LAK on r²SCAN geometries gives an O atom (bonded to 3 In and 1 Ga; to 2 In and 1 Ga without the defect; 2.66 Å from the defect) at an O vacancy holding two H (charge +2; as one H on metal and a hydroxyl; the missing O was bonded to 2 In and 1 Ga; nearest metals Ga at 1.8 Å, In at 2.3 Å, In at 2.4 Å, Ga at 3.2 Å and In at 3.4 Å) in amorphous InGaZnO4 with a low mass density of 5.24 g cm⁻³ (remark: such values missed their lab check; a learned potential made the glass; the sign means little, as η is near 1) a ¹⁷O quadrupolar coupling constant C_Q of 2.54 MHz.